Calculated properties

At the r²SCAN level, K$_{4}$Na$_{2}$Ir$_{2}$O$_{7}$ in C2/m shows a volume of 17.3 Å³/atom.

At the r2SCAN+rVV10 level, BaSrLaI$_{7}$ in C2/m shows a volume of 73.2 Å³/atom.

According to r²SCAN, Sr2Mn2FeCuP4 in Pccm has a density of 4.65 g/cm³, an energy above competing phases of -3 meV/atom, a cohesive energy of 4.09 eV/atom and a states at Fermi level of 0.02 per eV per atom.

At the PBE level, TlLuSe2 in R-3m shows a density of 7.81 g/cm³, an energy above competing phases of -60 meV/atom and a cohesive energy of 4.19 eV/atom.

At the r2SCAN+U level, Rb$_{2}$FeO$_{4}$ (rubidium ferrate) in P-3m1 shows a formation energy of -1.37 eV/atom.

At the r²SCAN level, ScO(OH) (scandium oxyhydroxide) in Cmc2$_{1}$ shows a net magnetic moment of 0.00 μB/atom.

According to r2SCAN+U, CuVO3 in C2/m has a calculated least direct gap of 0.91 eV.

At the r2SCAN+U level, Co$_{3}$SCl$_{4}$ in I2$_{1}$2$_{1}$2$_{1}$ shows a largest atomic moment of 2.55 μB, a magnetisation of 0.00 T and a lead of parallel spins over the best other order of -45 meV per magnetic atom.

At the r2SCAN+rVV10 level, Ta$_{3}$BN in Pnma (NM calculation) shows a formation energy of -0.98 eV/atom.

According to PBE, SrMgCu in Pnma has a density of 3.73 g/cm³, a cohesive energy of 2.30 eV/atom and a states at Fermi level of 0.66 per eV per atom.

At the r²SCAN level, MnRuPt$_{8}$ in P4/m shows a volume of 15.0 Å³/atom.

At the HSE06 level, NaLa$_{2}$(CO$_{3}$)$_{3}$F in P-6m2 shows a calculated least direct gap of 6.02 eV.

According to r2SCAN+rVV10, Nd$_{4}$Ge$_{2}$SeS in I-4m2 has a volume of 26.6 Å³/atom.

According to r²SCAN, Fe$_{3}$Co$_{5}$C in R3m has a largest atomic moment of 2.59 μB, a magnetisation of 1.95 T, a size of the spin polarisation at Fermi level of 43 % and a lead of parallel spins over the best other order of 101.9 meV per magnetic atom.

According to r2SCANh, TlZr2O5F in Cm has a net magnetic moment of 0.00 μB/atom.

According to r²SCAN, YBeC in P6$_{3}$/mmc has a formation energy of -0.33 eV/atom.

At the PBEsol+U+V level, MnSO4 in Cmcm shows a d share of the valence-band top by PBEsol+U+V of 17 %, a mean U by linear response of 6.93 eV and a mean V to the ligands by linear response of 1.10 eV.

According to PBE, MgSn$_{2}$F$_{6}$ in C2/c has a formation energy of -2.67 eV/atom.

At the HSE06 level, Tl$_{4}$Nb$_{4}$O$_{13}$ in R3m shows a calculated band gap of 0.00 eV.

At the PBE level, CrCo$_{4}$Al$_{3}$ in Im-3m shows a volume of 11.6 Å³/atom.

At the r2SCAN+rVV10 level, Ba$_{2}$PbTeO$_{6}$ in R-3 shows a formation energy of -2.18 eV/atom.

At the r²SCAN level, RbLu(SeO$_{4}$)$_{2}$ in P-3m1 shows a formation energy of -1.67 eV/atom.

According to r²SCAN, Ga$_{3}$Al$_{3}$O$_{6}$N$_{2}$ in R-3m has a formation energy of -2.21 eV/atom.

At the a learned potential, which relaxed it where DFT didn't level, Be$_{2}$BO$_{3}$Br in P3 shows a volume, as a learned potential alone relaxes it of 13.89 Å³ per atom, a formation energy, as a learned potential alone relaxes it of -2.590 eV per atom and an energy above rivals, as a learned potential alone relaxes it of 34 meV per atom.

At the r2SCAN+rVV10 level, KLi2Be3P3 in P63/mmc shows a density of 2.00 g/cm³, an energy above competing phases of 30 meV/atom and a cohesive energy of 3.55 eV/atom.

At the r²SCAN level, Sr$_{2}$GdPd$_{4}$As$_{4}$ in Pmmm shows a net magnetic moment of 0.65 μB/atom.

According to PBE, KMgAlF$_{6}$ in Imma has a formation energy of -3.41 eV/atom.

At the r2SCAN+rVV10 level, Li2VO3Cl in C2/m shows a density of 2.59 g/cm³ and a cohesive energy of 4.97 eV/atom.

At the r²SCAN level, La3Ag4Si4 in Immm shows a formation energy of -0.55 eV/atom.

According to r²SCAN, Heusler GdPd$_{2}$In has a formation energy of -0.81 eV/atom.

According to PBE, cubic perovskite praseodymium aluminate (NM calculation) (remark: 4f levels left out) has a calculated least direct gap of 3.26 eV.

According to r2SCAN+U, UO2Cl2 in C2/m has a density of 3.19 g/cm³. Measurements on UO2Cl2 (Pnma) find a density of 5.43 g/cm³.